Rb2AgTaSe4 (Fddd) by r²SCAN+rVV10 => mean energy of the filled selenium 4p states measured from the valence band edge -1.94 eV